Calculated properties

Crystal; Space group; System; Functional; Remark; Result
wurtzite ZnO; P63mc; Pt on Zn's site, charge -1, 1 unpaired electron, Pt relaxed off the site, no free-carrier scattering, 1e20 defects/cm³, averaged over directions; r²SCAN + T-matrix and Boltzmann transport; "this method missed its lab check on dopants that give free carriers; the defect's scattering is probably a little low; leaves out scattering by the defect's spin or reorientation"; κ_lat at 300 K with the defect modeled as a pure force-constant perturbation 25.0 W m-1 K-1
aluminium antimonide; -; Ti incorporated on the Al sublattice, defect charge -1, spin moment 2 μB, concentration 1·10²⁰ cm⁻³, neglecting scattering by free electrons and holes; r²SCAN + T-matrix and Boltzmann transport; "this method missed its lab check on dopants that give free carriers; the defect's scattering is probably a little low; leaves out scattering by the defect's spin or reorientation"; "lattice thermal conductivity κL at 300 K for a boundary mean free path of 20 nm 4.76 W m-1 K-1; lattice thermal conductivity κL at 300 K for a boundary mean free path of 100 nm 10.5 W m-1 K-1; lattice thermal conductivity κL at 300 K for a boundary mean free path of 1000 nm 20.3 W m-1 K-1"